Simulation summary

[DFT (PBEsol)] rhombohedral intermetallic Li3InGa in R3m, no. 160, (11-20) surface, 9.2 Å thick film (remark: doubtful: it includes the strain energy of another functional's geometry): E_surf = 0.76 J/m²
[DFT (PBE)] C54-titanium disilicide, (001) surface, 10.7 Å thick film: average nearest-neighbor distance ⟨dNN⟩ = 2.525 Å, slab thickness between the outermost nuclei = 8.577 Å, minimum distance between any two atoms = 2.497 Å